crystal	space group	system	theory	maximum n-type power factor at 300 K (τ = 10 fs) [μW/(cm K²)]	(S²σ)_max for electron doping along the highest-PF axis (CRTA, τ = 10 fs, T = 300 K) [μW/(cm K²)]	conductivity effective mass at a hole concentration of 10²⁰ cm⁻³ and 300 K [m0]	p-type PF_max (300 K, τ = 10 fs) [μW/(cm K²)]	doping-optimized p-type power factor along the most favorable axis at 300 K for a 10 fs scattering time [μW/(cm K²)]
MgHg2Te3	Cc	temperature: 300, doping: 20	r2SCAN with spin-orbit coupling	0.9	0.9	0.61	5.7	5.8